{"formula": "polar orthorhombic (Pca21) ZrO2 with La on 12.5% of the cation sites and compensating vacancies on 3.12% of the O sites", "case": "clamped to the polar phase's (001) plane at -2% biaxial strain, in its own lowest orientation, one quasi-random Zr28La4O62 cell", "xc": "r2SCAN+rVV10", "remark": "not checked against measurements; the best-oriented polar phase is strongly distorted", "energy with respect to the monoclinic-phase film [meV per formula unit]": -43.5}